Calculated properties

According to HISS, nitrogen substituting for oxygen in amorphous gallium zinc oxide with Ga:Zn = 1:2 (Fermi level at the conduction band minimum, against ½N2 and ½O2) (remark: a learned potential made the glass; not checked against measurements, and a related check on crystals missed; a single hole may be bound too weakly) has a σ(E_f) over sites, q = 0 of 0.21 eV.